DFT results

According to rev-vdW-DF2//r2SCAN+rVV10, the reaction H* + H* → H2(g) (recombinative desorption) at the two atoms of one dimer (Si-H and Ge-H) on otherwise clean 2×1 surface of fully strained Si0.5Ge0.5(001) on Si, in-plane strain −2.0% (2.36 nm² cell) (remark: not checked against measurements; one random arrangement of the alloy; other bonds change too; the reference surface relaxed to a lower form; the surface rearranged as it relaxed) has a ΔE_rxn (separated products) of 1.31 eV, a reaction energy with products still adsorbed of 1.24 eV and an E_des of the gaseous product of 0.06 eV. At the r2SCAN level, aluminum at the coincidence interface joining Ir(111) to bcc Ta(110) (one solute atom per 0.77 nm², matched at 6:5 surface cells, rotated by 19.5°, Ta strained by 0.8% and -1.3%) (remark: not checked against measurements; an idealized interface, with no sites tried inside the Ta; the conductor would break within itself first) shows a solute energy on the Ta cleavage surface minus that on a substitutional site in bulk Ir (negative means segregation) of 1.48 eV. At the HSE06 ΔSCF on r2SCAN+rVV10 geometries level, a C atom (in C6H15InN; bonded to 2 H and 2 C) of reacted (3-dimethylaminopropyl)dimethylindium (split into C6H15InN (on O) and CH3 (on In)) on bare a-InGaZnO4 (coverage 0.86 per nm²) (remark: its lab check passed, but had no case like this; one small patch, and a learned potential made the glass; other products may be lower) shows an EB(C 1s) (adsorbate-free surface E_vac = 0, calibrated to one experimental line) of 290.88 eV. At the r2SCAN+rVV10 level, yttrium-doped ZrO2 in the polar Pca2_1 phase, Y on 6.25% of cation sites with compensating V_O on 1.56% of O sites ((001) film at -1% biaxial strain, one quasi-random Zr30Y2O63 cell) shows a crystallographic density of 6.022 g/cm³ and an effective IR-active phonon frequency of 306 cm^-1. At the RPBE on r2SCAN geometries level, the recoil ejection of F from the surface of HF-modified Si(100) (0.8 HF nm⁻² added to the bare p(2×2) buckled-dimer surface) (kick along the outward normal to the F atom, which has 1 F-Si bond to the surface and is outermost, 1.18 nm² cell at 0 K) (remark: the same calculation in r2SCAN missed its lab check on differences between elements' cohesive energies) shows a rigid dissociation energy for loss of neutral F (no atoms relaxed) of 5.57 eV. At the PBEsol on HSE06 geometries level, Cu(Ti) in tetragonal SrTiO3 (charge -1, spin 1, about C1 symmetry, nucleus: Ti with 6 O at 1.91 to 2.01 Å, 3.9 Å from the atom with the most spin, mean of 3 alike) (remark: not checked against measurements; some of the distortion may be the host's own) shows a ⁴⁷Ti quadrupolar coupling constant of -3.34 MHz. According to PBEsol on r2SCAN+rVV10 geometries, BaTiO3 perovskite ((110) film at +2% biaxial strain, space group Cm, pseudocubic axes a ≤ b) (remark: not checked against measurements) has a mean Z*aa(O) of -2.90 e, a ⟨Z*bb⟩ of O of -2.90 e and a mean Born effective charge Z*cc of O of -2.78 e. At the scalar-relativistic LDA level, an isolated pair of neutral Ag and Cs atoms (lowest electronic state found, spin-unrestricted) (remark: unlike r2SCAN's) shows a 2M_S at R = 0.6 Å of 4 and a 2M_S at R = 0.7 Å of 2. According to B2GP-PLYP-D3(BJ)//ωB97X-D3(BJ), the gas-phase dissociative ionization e⁻ + MoSF4 → MoSF3⁺ + F + 2 e⁻ (remark: not checked against measurements) has a thermochemical threshold at 0 K of 12.83 eV. At the r2SCAN level, YNiC2 in Amm2 (r2SCAN structure, axes a < b < c) (remark: the lattice has imaginary phonons at 295 K in one or more functionals) shows a G/A (ballistic) across (111) of 0.422 ×10¹⁵ S/m². At the r2SCAN + Boltzmann transport with a constant relaxation time level, Ta2Co in I4/mcm (r2SCAN structure) (remark: this method missed its lab check on Hall coefficients for a constant mean free path) shows a normal Hall coefficient at 295 K (low field along a, negative for n-type conduction) of 2.73 ×10⁻¹⁰ m³/C, a 295 K low-field ordinary Hall coefficient (B along c, electrons negative, holes positive) of -1.86 ×10⁻¹⁰ m³/C and an ordinary Hall effect (OHE) coefficient averaged over orientations at 295 K (weak field, negative for electrons) of 1.20 ×10⁻¹⁰ m³/C. According to r2SCAN+rVV10, Al-doped rutile TiO2 with 2 Al replacing Ti and 1 O vacancy per 8 formula units (lowest arrangement found, (101) film strained 50% of the way to the lattice of MoO2, space group P1, the ideal rutile cell's axes) (remark: this method missed its lab check; the cell is polar, so this may be a frozen ferroelectric's response; r2SCAN+rVV10 missed a lab check of how strain shifts anatase's soft mode; undoped rutile TiO2 comes out much too soft) has a soft-mode frequency ωs in the a direction of 247 cm^-1, an ω_soft (E ∥ b) of 252 cm^-1, a polar soft-mode frequency ωSM along c of 131 cm^-1, a soft-mode fraction of the ionic dielectric constant along a of 0.11, a soft-mode dielectric strength normalised to the sum over all polar phonons (E ∥ b) of 0.11 and a ratio of the soft-mode dielectric strength to the ionic permittivity along c of 0.60. According to HSE06, scandium-doped Hf0.5Zr0.5O2 in the polar Pca2_1 phase, Sc on 18.8% of cation sites with compensating V_O on 4.69% of O sites (stress-free, one quasi-random Hf13Zr13Sc6O61 cell, single domain, axis 1 the long one and 3 along the polarization as counted from fluorite) (remark: not checked against measurements; the polar phase is strongly distorted; a more distorted form of the stress-free polar phase is lower) has a piezoelectric constant e31 of 2.27 C m⁻², a piezoelectric constant e32 of -0.59 C m⁻², a piezoelectric constant e15 of 0.54 C m⁻² and a piezoelectric constant e24 of 1.20 C m⁻². At the LDA level, wurtzite GaN with 4.17% B on the cation sublattice ((0001) film at -2% biaxial strain, one quasi-random Ga46B2N48 cell, uniform polarization reversal through the layered hexagonal structure) (remark: not checked against measurements) shows a polarization switching barrier of 638.3 meV per formula unit and a total energy change on polarization reversal with the dopant configuration frozen of 0.0 meV per formula unit. According to r2SCAN+rVV10, pseudomorphic Co on Rh(110) has a biaxial misfit strain relative to fcc (110) at equal atomic volume (tensile positive) of 8.9 %. According to PBEsol ΔSCF on r2SCAN geometries, the C(Si)–F(C) complex in 4H-SiC (4H polytype, charge +3, on the Si site with 4 C at 1.88 to 1.89 Å and the C site with 4 Si at 1.88 to 1.90 Å, atom: F with 3 Si at 1.93 to 2.30 Å, part of the defect) (remark: such values missed their lab check, which had only other elements) has a F 1s core-level binding energy shift relative to substitutional F on the C site in charge state +1 of 0.80 eV. At the PBEsol ΔSCF on r2SCAN+rVV10 geometries level, an F atom (bonded to C; one of 2 alike) of intact adsorbed CF2 on pristine iridium (111) substrate (coverage 0.98 per nm²) (remark: not checked against measurements) shows a F 1s CLS vs. C-bonded F in gas-phase CF2 (WF of the adsorbate-free surface added) of -4.49 eV. According to ωB97M-V/SMD//B3LYP-D4, the splitting of the silicon model compound Si(SiH3)(OH)2-SiH3 at the Si-Si bond by HF in water (3 further explicit waters, etchant at 1 mol/L, associative path) (remark: this method missed its lab check) has a ΔG of the reactant complex vs. separated reactants (25 °C) of 19.7 kJ/mol, a Gibbs activation energy ΔG‡ of TS1 measured from the separate reactants (2 H transfers with formation of the Si-F bond, 25 °C) of 55.6 kJ/mol, a ΔGIM relative to the sum of the isolated reactants (adduct intermediate, T = 25 °C) of 37.4 kJ/mol, a TS2 free energy relative to the sum of the isolated reactants (Si-Si breaking, transfer of 2 H, T = 25 °C) of 70.8 kJ/mol and a ΔG(separated reactants → product complex) at 25 °C of -116.5 kJ/mol. At the RPBE level, Mg at the (10-11)[1-210] symmetric tilt grain boundary in hcp Ru (one solute atom per 0.66 nm²) (remark: only its sign in r2SCAN was checked against measurements) shows a ΔW_sep per solute atom (Rice-Wang), as-cleaved solute site, negative for embrittlement of -1.09 eV. At the r2SCAN+rVV10 level, a ferroelectric o-phase (Pca21) ZrO2 (111) layer between two grounded Mo-terminated MoN (0001) contacts (6 cation planes thick, NiAs-type MoN strained to fit the film, abrupt single-domain model, polarization counted from cubic fluorite, planes counted from the interface that the polarization points away from) (remark: not checked against measurements; the film became distorted at an interface) shows a layer-averaged cation Bader charge (cation layer 1) of 2.51 e, a layer-averaged cation Bader charge (cation layer 2) of 2.68 e, a layer-averaged cation Bader charge (cation layer 3) of 2.68 e, a layer-averaged cation Bader charge (cation layer 4) of 2.68 e, a layer-averaged cation Bader charge (cation layer 5) of 2.68 e and a layer-averaged cation Bader charge (cation layer 6) of 2.39 e. At the HSE06 level, one N atom replacing one O atom in amorphous In-Ga-Zn oxide (In:Ga:Zn atomic ratio 1:3:2) (at an O site originally bonded to Ga at 1.85 Å, Ga at 1.87 Å, Ga at 1.89 Å) (remark: a learned potential made the glass; not checked against measurements, and a related check on crystals missed; one site in one model) shows a reaction energy ΔE for V_O (charge 0) + ½N2 → filled site (charge -1) with EF at the conduction band minimum (negative if favourable) of -1.27 eV and a reaction energy ΔE for V_O (charge +2) + ½N2 → filled site (charge -1) with EF at the conduction band minimum (negative if favourable) of -1.01 eV. According to r2SCAN+rVV10, a freestanding (001)-oriented Hf0.5Zr0.5O2 thin film 6 cation layers thick, cut from the ferroelectric orthorhombic Pca2_1 phase (polar axis c, Hf and Zr in alternate planes, at +3% biaxial strain, with 1 × (OH⁻ added on the positive face and H⁺ added on the negative face) per 28 Å² cell) (remark: not checked against measurements) has an E_rel of the parent bulk at equal strain (ref. unstrained bulk m-phase, P21/c) of 120.3 meV per cation. According to r2SCAN+rVV10, the reaction Ru(tmm)(CO)3 → Ru(tmm)(CO)2* + CO (Ru(tmm)(CO)3 = tricarbonyl(trimethylenemethane)ruthenium) on a-Al2O3 slab with 7.2 surface OH per nm² (1.11 nm² cell) (remark: one patch of a glass that a learned potential made; the slab has a lower form) has a dTS(Ru–O) of the bond formed in the reaction of 2.60 Å, a dTS(Ru–C) of the bond cleaved in the reaction of 2.59 Å and a lower limit on the imaginary-mode wavenumber at the TS of 115 cm^-1. According to r2SCAN, a Ga atom (with a share of the trapped electrons; neighbours O at 1.87, 1.89 and 1.93 Å; nearest metal In at 2.69 Å; 4.56 Å from the defect) at interstitial H (charge -1; as a hydroxyl; nearest metals Ga at 2.5 Å, In at 2.6 Å, Ga at 2.6 Å, In at 2.8 Å and Ga at 2.9 Å) in amorphous InGaO_x (In/Ga = 1/2) (remark: such values missed their lab check; a learned potential made the glass; metals trap two of the electrons, and in HSE06 such forms are almost never as stable as charge +1; includes a lasting rearrangement of the glass) has a ⁷¹Ga NMR quadrupolar coupling parameter C_Q of 13.2 MHz and a ηQ of 0.68.